Computed values

the gas-phase EI fragmentation pathway TaS2 + e⁻ → TaS + S⁺ + 2e⁻ was studied in CCSD(T)//ωB97X-D3(BJ) (remark: not checked against measurements; a ground state's spin is unsure), where its thermodynamic threshold (T = 0 K) equals 15.39 eV.